- Gd2O3 (space group P21/m): BEEF-vdW largest atomic moment 6.84 μB, magnetisation 0.00 T, lead of parallel spins over the best other order -5 meV per magnetic atom